DFT results

Task: estimate the PBE+D3(BJ) result for SnPt3S2Se6 (P3m1) (remark: doubtful: it relaxed to a cell whose proportions differ from the given one's by over 8%).
Answer: density of states within about 0.4 eV of the Fermi level 0.191 states/eV per atom

Q: What does GGA-PBE give for Sb substituting for Se in Zn3SSeTe (P3m1) (1 in 4)?
A: The lattice constant a is 4.106 Å, the lattice constant c is 10.18 Å, the mean distance from the doped site to its 4 nearest neighbours is 2.579 Å and the change in volume per atom is 1.879 %.